Formula; Symmetry; System; Functional; Result; experiment
hexagonal Zr4TlC3 (zirconium thallium carbide); P63/mmc, No. 194; -; r²SCAN; incompressibility 159 GPa; -
orthorhombic NbMoB2 (niobium molybdenum boride); Amm2, No. 38; -; r²SCAN; atomic volume 10.8 Å³/atom; -
cubic thorium hexaboride (ThB6); Pm-3m, No. 221; -; anisotropic Eliashberg theory in r2SCAN; r2SCAN superconducting critical temperature from the anisotropic Eliashberg equations 0.1 K; superconducting temperature 0.74 K (CaB6 type)
Ag2ZnSnTe4; I-4; -; HSE; computed band gap 0.84 eV; -
Sc5SiSe5; C2/m; (010) surface; r²SCAN; electron work function 3.88 eV; -
Zr3GaO; Cmcm; (132) surface; r²SCAN; electron work function 3.59 eV; -
rhombohedral Bi2In2Se5 (bismuth indium selenide); R3m, No. 160; temperature: 300, grain: 20; r2SCAN+rVV10; "mean κ_lat at 300 K with no phonon–isotope scattering (r2SCAN phonon BTE) 2.95 W m⁻¹ K⁻¹; proportion of heat-carrying phonon scattering due to four-phonon interactions in an r2SCAN BTE calculation at 300 K 10.7 %; cutoff MFP giving half of the total lattice thermal conductivity at 300 K by the BTE with the r2SCAN meta-GGA 28.7 nm"; -
orthorhombic Y6Ag2In intermetallic; Immm, No. 71; -; anisotropic Eliashberg theory in PBEsol; superconducting transition temperature from anisotropic Eliashberg theory 0.6 K; -
orthorhombic HfTiSb (hafnium titanium antimonide); Pnma, No. 62; -; r²SCAN; "maximum magnetic moment on an individual atom 0.56 Bohr magnetons; net magnetization 0.00 T; magnitude of the spin polarisation P at the Fermi energy 0.00 %; energy gain of the FM state over the most stable alternative spin configuration -6 meV per magnetic atom"; -
TbPd2Cu3; P6/mmm; -; r²SCAN; "λ⟨ω²⟩ (r2SCAN, with any SOC correction) 41 meV²; Allen-Dynes logarithmic average frequency ω_ln (r2SCAN, any SOC correction included) 11.7 meV"; -
monoclinic ordered KTe0.5Se1.5; P21/c, No. 14; -; r2SCAN+rVV10; "density 3.55 g cm⁻³; energy above the lowest-energy combination of other phases 8 meV atom⁻¹; cohesive energy per atom 2.91 eV atom⁻¹"; -
D03 CoFe3; -; -; r2SCAN, at 300 K with vibrations; equilibrium volume at 300 K (r2SCAN + phonons) 11.56 Å³/atom; -